{"compound": "AgBSe2", "space_group": "Cc", "system": "under an applied pressure of 8 GPa", "method": "v2-sregTM", "calculated band gap [eV]": 0.3}
{"compound": "B2Al4AsSb5", "space_group": "P3m1", "method": "r2SCAN+SOC", "calculated band gap [eV]": 0.0}